DFT results

Al3Mg [Cmmm], Sn_Mg defect, 1/8 substitution by LAK (remark: doubtful) → density of states within about 0.4 eV of the Fermi energy 0.319 states/eV per atom
rock salt zirconium monocarbide [Fm-3m], Ta_Zr defect, with 25% tantalum by r2SCAN meta-GGA → density of states within about 0.4 eV of the Fermi energy 0.193 states/eV per atom
TiRuO4 [Cmmm], In substituting for Ti, 1 in 4 by revTPSS → density of states within about 0.4 eV of the Fermi energy 0.553 states/eV per atom, degree of spin polarisation around E_F -16.68 %, total spin magnetic moment of the cell 4.422 μ_B, maximum spin magnetic moment on a single atom 1.191 μ_B
SnGe5Si2 [P3m1], V_Ge^{0} defect (site 4 of 5), cell size N_atoms = 32 by DFT (PBE) → density of states within about 0.4 eV of the Fermi energy 0.209 states/eV per atom
lanthanum hexaboride [Pm-3m] by PBE+D3(BJ) (remark: doubtful) → density of states within about 0.4 eV of the Fermi energy 0.132 states/eV per atom
cobalt triphosphide [Im-3] by DFT (PBEsol) (remark: doubtful) → density of states within about 0.4 eV of the Fermi energy 0.050 states/eV per atom
Ta3TiC4 [Pmmm], Sc_Ta defect (site 2 of 2), 1/12 substitution by r2SCAN meta-GGA → density of states within about 0.4 eV of the Fermi energy 0.275 states/eV per atom
PbSn5La8 [I-4] by WC → density of states within about 0.4 eV of the Fermi energy 0.702 states/eV per atom, mixing energy relative to La4Pb3 and La4Sn3 in the I-43d structure -0.022 meV atom⁻¹
Si2CGe [P3m1], As_C defect (site 2 of 2), 1/8 substitution by DFT-LDA → density of states within about 0.4 eV of the Fermi energy 0.129 states/eV per atom
CuAl2-type NiTa2, Co_Ni defect, 1/8 substitution by r2SCAN meta-GGA → density of states within about 0.4 eV of the Fermi energy 0.840 states/eV per atom
Sn2TiHfS8 [P1], Bi_Sn defect (site 2 of 2), 1/4 substitution by TPSS → density of states within about 0.4 eV of the Fermi energy 0.169 states/eV per atom
Sn5Li2 [P4/mbm], Au_Li defect, 1/8 substitution by DFT (PBE) (remark: doubtful) → density of states within about 0.4 eV of the Fermi energy 0.358 states/eV per atom
Ag [Fm-3m] by r2SCAN meta-GGA (remark: doubtful) → density of states within about 0.4 eV of the Fermi energy 0.256 states/eV per atom
Zr3O [P6_322] by r2SCAN meta-GGA → density of states within about 0.4 eV of the Fermi energy 0.613 states/eV per atom
CoNiSi4 [R-3m] by DFT (PBE) → density of states within about 0.4 eV of the Fermi energy 0.185 states/eV per atom
ReTi2B2 [P4/mbm] by rSCAN → density of states within about 0.4 eV of the Fermi energy 0.273 states/eV per atom